unsupported (110) slab of rutile TiO₂ (space group P42/mnm) containing 6 cation layers, p(2×1), clean surfaces, 2 substitutional Ga at Ti sites with 1 O vacancy per 38 Å² cell, dopants in the surface cation layer
functional: LDA on r2SCAN+rVV10 geometries
remark: the same calculation in r2SCAN+rVV10 missed its lab check
segregation energy from the film's middle (negative if favorable): -0.253 eV per Ga

a free-standing (-111) film of 6 cation layers cut from monoclinic (P21/c) Hf0.5Zr0.5O2, Hf and Zr in alternate planes, bare, doped with 2 Ga for Hf and 1 O vacancy per 44 Å² cell, dopants in the second cation layer
functional: r2SCAN on r2SCAN+rVV10 geometries
remark: the same calculation in r2SCAN+rVV10 missed its lab check; includes a move of the O vacancy to the surface
segregation energy from the film's middle (negative if favorable): -0.254 eV per Ga